{"formula": "BaHfAs2O8", "sg": "P-3m1", "case": "on the lattice of BaHfV2O8", "xc": "DFT-PBEsol", "elastic constant C33 [GPa]": 88.43, "elastic constant C44 [GPa]": 33.62, "Poisson's ratio (Hill average)": 0.264, "longitudinal speed of sound in a polycrystal [km/s]": 4.710, "transverse speed of sound in a polycrystal [km/s]": 2.667, "elastic Debye temperature [K]": 348.2}
{"formula": "Ni2RhAl4", "sg": "R-3m", "xc": "DFT-PBEsol", "elastic constant C33 [GPa]": 291.9, "elastic constant C44 [GPa]": 97.56, "Poisson's ratio (Hill average)": 0.236, "longitudinal speed of sound in a polycrystal [km/s]": 7.014, "transverse speed of sound in a polycrystal [km/s]": 4.123, "elastic Debye temperature [K]": 572.6}
{"formula": "La2GeBr2", "sg": "P-3m1", "xc": "rev-vdW-DF2", "elastic constant C33 [GPa]": 25.34, "elastic constant C44 [GPa]": 12.46, "Poisson's ratio (Hill average)": 0.255}
{"formula": "AgCdSbS4", "sg": "I-4", "case": "on the lattice of AgCdPS4", "xc": "DFT-PBEsol", "elastic constant C33 [GPa]": 37.10, "elastic constant C44 [GPa]": 18.56, "Poisson's ratio (Hill average)": 0.366, "longitudinal speed of sound in a polycrystal [km/s]": 3.175, "transverse speed of sound in a polycrystal [km/s]": 1.459, "elastic Debye temperature [K]": 171.0}
{"formula": "YPt5As", "sg": "P4/mmm", "xc": "DFT-r2SCAN", "elastic constant C33 [GPa]": 284.9, "elastic constant C44 [GPa]": 53.40, "Poisson's ratio (Hill average)": 0.357, "longitudinal speed of sound in a polycrystal [km/s]": 4.143, "transverse speed of sound in a polycrystal [km/s]": 1.953, "elastic Debye temperature [K]": 254.2}
{"formula": "RuCuCo2Al4", "sg": "I4/mmm", "xc": "DFT-r2SCAN", "elastic constant C33 [GPa]": 250.6, "elastic constant C44 [GPa]": 137.9, "Poisson's ratio (Hill average)": 0.250, "longitudinal speed of sound in a polycrystal [km/s]": 7.110, "transverse speed of sound in a polycrystal [km/s]": 4.103, "elastic Debye temperature [K]": 589.5}
{"formula": "Ca2Au3Ga", "sg": "R-3m", "case": "on the lattice of Ca2Pd3Ga", "xc": "DFT-PBEsol", "elastic constant C33 [GPa]": 212.9, "elastic constant C44 [GPa]": 44.53, "Poisson's ratio (Hill average)": 0.354, "longitudinal speed of sound in a polycrystal [km/s]": 4.177, "transverse speed of sound in a polycrystal [km/s]": 1.984, "elastic Debye temperature [K]": 252.1}
{"formula": "MgSnCl6", "sg": "P312", "xc": "PBEsol+D3", "elastic constant C33 [GPa]": 72.18, "elastic constant C44 [GPa]": 24.28, "Poisson's ratio (Hill average)": 0.281, "longitudinal speed of sound in a polycrystal [km/s]": 4.704, "transverse speed of sound in a polycrystal [km/s]": 2.596, "elastic Debye temperature [K]": 305.5}
{"formula": "TiGe2O6", "sg": "P-31m", "case": "on the lattice of ZrGe2O6", "xc": "DFT-PBEsol", "elastic constant C33 [GPa]": 252.2, "elastic constant C44 [GPa]": 118.4, "Poisson's ratio (Hill average)": 0.216, "longitudinal speed of sound in a polycrystal [km/s]": 7.713, "transverse speed of sound in a polycrystal [km/s]": 4.640, "elastic Debye temperature [K]": 698.0}
{"formula": "MoSTe", "sg": "P63mc", "xc": "rev-vdW-DF2", "elastic constant C33 [GPa]": 60.69, "elastic constant C44 [GPa]": 21.29, "Poisson's ratio (Hill average)": 0.206}
{"formula": "Sc3TaSn2", "sg": "P-3m1", "xc": "DFT-r2SCAN", "elastic constant C33 [GPa]": 144.6, "elastic constant C44 [GPa]": 42.66, "Poisson's ratio (Hill average)": 0.306, "longitudinal speed of sound in a polycrystal [km/s]": 4.556, "transverse speed of sound in a polycrystal [km/s]": 2.408, "elastic Debye temperature [K]": 289.4}
{"formula": "Hf2Co", "sg": "I4/mcm", "case": "on the lattice of Ta2Co", "xc": "DFT-r2SCAN", "elastic constant C33 [GPa]": 259.7, "elastic constant C44 [GPa]": 15.37, "Poisson's ratio (Hill average)": 0.452, "longitudinal speed of sound in a polycrystal [km/s]": 4.088, "transverse speed of sound in a polycrystal [km/s]": 1.207, "elastic Debye temperature [K]": 165.1}
{"formula": "Ba5Ga6", "sg": "P-6m2", "case": "on the lattice of Ba5Al6", "xc": "DFT-PBEsol", "elastic constant C33 [GPa]": 45.78, "elastic constant C44 [GPa]": 14.79, "Poisson's ratio (Hill average)": 0.211, "longitudinal speed of sound in a polycrystal [km/s]": 2.959, "transverse speed of sound in a polycrystal [km/s]": 1.790, "elastic Debye temperature [K]": 187.7}
{"formula": "LuOF (lutetium oxyfluoride)", "sg": "R-3m", "xc": "DFT-PBEsol", "elastic constant C33 [GPa]": 214.6, "elastic constant C44 [GPa]": 86.80, "Poisson's ratio (Hill average)": 0.306, "longitudinal speed of sound in a polycrystal [km/s]": 5.094, "transverse speed of sound in a polycrystal [km/s]": 2.692, "elastic Debye temperature [K]": 388.4}
{"formula": "Pt5AgSi", "sg": "P4/mmm", "xc": "SG4", "elastic constant C33 [GPa]": 312.4, "elastic constant C44 [GPa]": 74.81, "Poisson's ratio (Hill average)": 0.361, "longitudinal speed of sound in a polycrystal [km/s]": 4.393, "transverse speed of sound in a polycrystal [km/s]": 2.051, "elastic Debye temperature [K]": 276.9}
{"formula": "ScPd2Ga4", "sg": "R-3m", "xc": "DFT-HSE06", "elastic constant C33 [GPa]": 156.5, "elastic constant C44 [GPa]": 25.51, "Poisson's ratio (Hill average)": 0.355, "longitudinal speed of sound in a polycrystal [km/s]": 4.517, "transverse speed of sound in a polycrystal [km/s]": 2.143, "elastic Debye temperature [K]": 280.5}